Computed values

formula & symmetry & method & formation energy [eV atom⁻¹] \\
\hline
Au2ZnIn & P4mm & r²SCAN & -0.2 \\
Ba2(PO4)Br & P21/c & r²SCAN & -3.0 \\
MnAl$_{2}$ intermetallic & P4/mmm, tetragonal & r²SCAN & -0.2 \\
ordered Rb$_{1.5}$Li$_{0.5}$CeS$_{3}$ & C2/m, monoclinic & r²SCAN+rVV10 & -1.8 \\